## Pd₁₂Ti₃Y (P4/mmm), neutral V_Ti center (site 2 of 2), relative to the pure elements, supercell of 32 atoms
r2SCAN meta-GGA results
formation energy: 3.88 eV

## AgCu₇Sr₂As₄ (Cc), dopants on mutually distant sites
HSE06 hybrid DFT results
remark: doubtful: it includes the strain energy of another functional's geometry
interaction energy of the pair (negative for attraction): 0.037 eV

## ZrMg, (001)-oriented film, ~10 Å slab cut parallel to {100} of the cubic parent structure, with Ag occupying the outermost Mg sites
HSE06 hybrid DFT results
remark: doubtful
density of states within about 0.2 eV of the Fermi level: 0.525 states/eV per atom

## BaSn2O3 (C2/c)
r2SCAN meta-GGA results
lattice constant a: 5.692 Å
lattice constant b: 10.83 Å
lattice constant c: 8.148 Å

## Ga₂Ir₃La₃(110) surface (Cmcm), slab thickness = 7.8 Å
r2SCAN+D3(BJ) results
surface energy: 1.41 J/m²

## CsNaHgF6 (P312), neutral O interstitial, 27-atom cell, from the pure elements
DFT (PBEsol) results
formation energy: 0.83 eV

## In₂LaMg₆ (P4/mmm), Cd_In center, site fraction 1/8
HSE06 hybrid DFT results
remark: doubtful: it includes the strain energy of another functional's geometry
substitution energy: 0.27 eV

## BiIrTe (P2₁3), neutral V_Ir center, 48 atoms per supercell
r2SCAN meta-GGA results
mean outward shift of the defect site's first shell of neighbours: 0.001 Å
largest shift of a host atom: 0.061 Å

## AuCu₃ZrLi (R3m)
MACE-MPA-0 (machine-learned potential) results
bulk modulus: 109 GPa

## LaN₂(010) surface (C2/c), slab thickness = 6.1 Å
HSE06 hybrid DFT results
remark: doubtful: it includes the strain energy of another functional's geometry
surface energy: 0.81 J/m²

## GaVHf(100) surface (P4/nmm), slab thickness = 3.7 Å
DFT-LDA results
remark: doubtful: it includes the strain energy of another functional's geometry
surface energy: 2.40 J/m²

## ScSrSb(100) surface (P4/nmm), slab thickness = 4.5 Å
HSE06 hybrid DFT results
theoretical smallest direct gap: 0.334 eV

## YBa₂O₃F (P4/nmm)
TM results
remark: doubtful: it includes the strain energy of another functional's geometry
formation energy: -3.33 eV per atom

## InKSbH(112̄0) surface (R3m), slab thickness = 9.1 Å
HISS results
remark: doubtful: it includes the strain energy of another functional's geometry
surface energy: 0.42 J/m²

## Ga₂Pt₂ScCa (P3̄m1), Mg_Sc center, site fraction 1/6
r2SCAN meta-GGA results
substitution energy: 1.14 eV

## NbZrHfS₆ (P312), free-standing 2D crystal, 4 ML
r2SCAN+D3(BJ) results
cleavage energy: 0.41 J/m²

## Sn₂In₃AlMn₆Zr (P6̄m2)
PET-OMat-S (machine-learned potential) results
elastic constant C44: 44.31 GPa
highest zone-centre vibration of the computed cell: 323.3 cm⁻¹
energy of mixing from ZrMn6AlSn5 and ZrMn6AlIn5 in the P-6m2 structure: 20.63 meV/atom
Poisson's ratio (Hill average): 0.230
longitudinal speed of sound in a polycrystal: 4.503 km/s
transverse speed of sound in a polycrystal: 2.666 km/s

## ordered Cd₀.₈Zn₀.₂S₀.₆Se₀.₄(010) surface (Cm), slab thickness = 8.2 Å
HSE06 hybrid DFT results
surface energy: 0.34 J/m²

## InBiSb₂Te₆, Br_Te center (next to 1 In and 2 Sb) in a sheet, site fraction 1/12
DFT (PBEsol) results
theoretical widest gap near the Fermi level: 0.314 eV
theoretical gap between filled and empty levels: 0.000 eV

## CrV₂Nb (C2/m)
HSE06 hybrid DFT results
theoretical band gap: 0.00 eV

## BaHfSe3 (Cmcm), (110) surface, 10.0 Å film
HLE16 results
electron affinity: 4.67 eV

## Sn₅Cu₆Au (P6̄m2), neutral Cuᵢ center, 36 atoms per supercell
DFT-LDA results
density of states within about 0.4 eV of the Fermi level: 0.362 states/eV per atom

## HfScN₂(110) surface (P4/mmm), slab thickness = 11.2 Å
DFT (PBEsol) results
surface energy: 1.66 J/m²

## Co₄MnGe₆(001) surface (I4̄2m), slab thickness = 8.5 Å
HISS results
remark: doubtful
work function: 5.43 eV